crystal; symmetry; theory; remark; result
SbB3P2As2; #156; SevenNet-l3i5 (machine-learned potential); -; "elastic constant C11 170.2 GPa; elastic constant C12 84.78 GPa; elastic constant C13 -4.11 GPa; elastic constant C33 72.23 GPa; elastic constant C44 -227.2 GPa"
Ta2Nb2Fe; I4/mmm; HISS; -; net magnetic moment 0.20 μB/atom
ordered Cd0.25Zn0.75Se; #115; DFT (LDA); without LO-TO splitting; highest zone-center phonon frequency 239 cm-1
ordered CdTe0.25Se0.75; #221; DFT-r2SCAN; -; "density 6.946 g/cm³; mean distance to the nearest neighbour 2.898 Å; lattice constant a 5.795 Å; mean distance from the Cd site to its 6 nearest neighbours 2.898 Å"
Mo3AsP2; #155; PET-OMAD-S (machine-learned potential); -; "transverse speed of sound in a polycrystal 3.600 km/s; elastic Debye temperature 488.4 K"
SrHfO3; #12; DFT-PBEsol; -; highest zone-centre vibration of the computed cell 650.2 cm⁻¹
SnSi4C; #44; HISS; -; volume 18.2 Å³/atom
LaRh2P2; #139; DFT-r2SCAN; -; formation energy -1.18 eV/atom